Simulation summary

| formula | symmetry | theory | remark | theoretical density [g/cm³] |
|---|---|---|---|---|
| Hf3Zr3FeSn2 | P-62m | r2SCAN | - | 9.60 |
| BaCaMnS3 | Cmcm | r²SCAN+rVV10 | elastically unstable | 3.70 |
| AgGeF5 | C2/c | r2SCAN | - | 4.61 |
| LaZr2Co9 | R-3m | r2SCAN | - | 8.31 |